Calculated properties

At the HISS level, NiTa7 in P4/mmm, No. 123 (cell parameters taken from TiTa7) shows a theoretical E_gap of 0.00 eV.
According to hybrid DFT (HSE06), YIr2Sn in I4/mmm, No. 139 has a lowest ω_opt(Γ) (< 0 if imaginary) of 119.0 1/cm.
At the SCAN+rVV10 level, MgGa2Se3Te in P1, No. 1 (uniaxial strain ∥ [010]: +1.5%, transverse dimensions constant) shows a theoretical smallest valence-to-conduction band gap at the same k-point of 2.037 eV.
At the DFT (r2SCAN) level, TiRhAl2 in P4mm, No. 99 shows a volumetric mass density of 5.761 g/cm3, an average nearest-neighbor distance of 2.643 Å, a unit-cell parameter a of 3.123 Å, a c lattice constant of 6.051 Å and a mean Rh-site bond distance (CN = 12) of 2.785 Å.
At the DFT (r2SCAN) level, fluorite-type LaH2 in Fm-3m, No. 225 ((110) plane strained biaxially by +3%) shows a λ of 0.283 and an electronic MFP λe (T = 300 K) of 7.180 nm.
According to DFT (r2SCAN), ordered Hf0.5Zr0.5SnSe4 in I-4m2, No. 119 has an atomic volume of 27.6 Å³ per atom.
According to DFT (LDA), Na3TeF in Pm-3m (-2.4% biaxial strain in the (001) plane) has a lowest ω_opt(Γ) (< 0 if imaginary) of 119.8 1/cm.
According to HSE12s, NiAs-type TiAs (strained +4.5% in shear between [11-20] and [1-100]) has an average DOS within approximately ±0.2 eV of the Fermi level of 0.570 states/eV per atom and a Fermi velocity averaged over the Fermi surface of 3.159 10⁵ m/s.